Simulation summary

TaAl3 (I4/mmm), D0₂₂, ideal shear in the (001)[010] system, relaxed (other stresses zero); r2SCAN meta-GGA (remark: past the first instability in r2SCAN); shortest Ta-Al distance (among the unstrained crystal's neighbours, at the highest stress): 2.66 Å; longest Ta-Al distance (among the unstrained crystal's neighbours, at the highest stress): 3.57 Å; shortest Al-Al distance (among the unstrained crystal's neighbours, at the highest stress): 2.62 Å; longest Al-Al distance (among the unstrained crystal's neighbours, at the highest stress): 3.41 Å